First-principles data

[Stillinger-Weber (force field)] CdZn3Te2Se2 in Pmm2: G_VRH = 28.03 GPa, Young's modulus (Voigt–Reuss–Hill average) = 73.30 GPa, frequency of the highest optical mode at Γ in the computed cell = 308.9 cm-1, ΔE_mix vs. Pmm2 CdZn3Se4 and Pmm2 CdZn3Te4 = 15.80 meV atom⁻¹, Voigt-Reuss-Hill Poisson ratio ν_VRH = 0.308, polycrystalline longitudinal sound velocity = 4.245 km s⁻¹